Computed values

- HfSi5N8 in R-3m: GFN1-xTB (tight binding) (remark: without LO-TO splitting) highest Γ-point phonon frequency 759 cm-1
- tetragonal Al1 As6 Ga2 In3 in P-4m2, [100] axis strained uniaxially by +1.2%: LDA (remark: doubtful: the gap is so narrow that the bands may be crossed or inverted) calculated E_g 0.03 eV
- InGaSeTe in R3m, -1% biaxial strain in the (0001) plane: LDA (remark: doubtful: so small a gap may close between the k-points) calculated E_g 0.04 eV
- lithium niobate-type TiFeO3, (0001)-plane biaxial strain: +2.25%, cell clamped out of plane: LDA calculated E_g 0.00 eV